First-principles data

Within TM, SnPb₂SSe₂ (space group No. 164) is found to have an E_form of -0.5 eV per atom.
Within r2SCAN, AlCu₅Ag₂ (space group No. 139) is found to have an E_form of 0.0 eV per atom.
Within MS0, AlGaNiCu (space group No. 99) is found to have an E_form of -0.4 eV per atom.
Within optB88-vdW, CaPbSe2 (space group R-3m) is found to have an E_form of -1.5 eV per atom.
Within PBEsol, Al₄AuCaGe₂ (space group No. 166) is found to have an E_form of -0.4 eV per atom.
Within LDA, RuW₄Ta₂ (space group No. 166) (remark: doubtful: it includes the strain energy of another functional's geometry) is found to have an E_form of -0.1 eV per atom.
Within PET-OMat-S (machine-learned potential), BiInMg (space group No. 216) is found to have an E_form of -0.1 eV per atom.
Within OFR2, A15 AuZr₃ (space group No. 223) (remark: doubtful: it includes the strain energy of another functional's geometry) is found to have an E_form of -0.4 eV per atom.
Ir₄As₄TeSe₃ (space group No. 146) was studied in optB88-vdW, where its E_form equals -0.4 eV per atom.
Within PBEsol, CaAl2Se4 (space group I-42m) is found to have an E_form of -1.1 eV per atom.
TaNi2B4 (space group Immm) was studied in r2SCAN, where its E_form equals -0.4 eV per atom.
Within SCAN, Ba4ZnAl (space group P4/mmm) (remark: doubtful: it includes the strain energy of another functional's geometry) is found to have an E_form of -0.1 eV per atom.
Within r2SCAN, Al₂CuAsTe₂ (space group No. 119) is found to have an E_form of -0.5 eV per atom.
Within SevenNet-l3i5 (machine-learned potential), Al₂CoY (space group No. 63) is found to have an E_form of -0.6 eV per atom.
Zn₃LiRbO₄ (space group No. 8) was studied in SevenNet-l3i5+D3(BJ) (machine-learned potential), where its E_form equals -1.5 eV per atom.
ScPtPd2 (space group P4/mmm) was studied in mBEEF, where its E_form equals -1.0 eV per atom.
Within SevenNet-l3i5+D3(BJ) (machine-learned potential), SiGeS4 (space group P21) is found to have an E_form of -0.6 eV per atom.
Within LDA, Hf₃CdN₄ (space group No. 221) is found to have an E_form of -1.8 eV per atom.
ZrCu₂P₂ (space group No. 164) was studied in LDA, where its E_form equals -0.7 eV per atom.
InSnSb (space group P3m1) was studied in SevenNet-l3i5 (machine-learned potential), where its E_form equals 0.0 eV per atom.
MoAg (space group Amm2) was studied in r2SCAN, where its E_form equals 0.5 eV per atom.
SnIn₂MgN₄ (space group No. 121) was studied in PET-OMat-S (machine-learned potential), where its E_form equals -0.2 eV per atom.
Within r²SCAN+D3(BJ), Hf₂GeN₄ (space group No. 122) is found to have an E_form of -1.2 eV per atom.
Within HSE06, Ni₂TiMg (space group No. 225) is found to have an E_form of -0.3 eV per atom.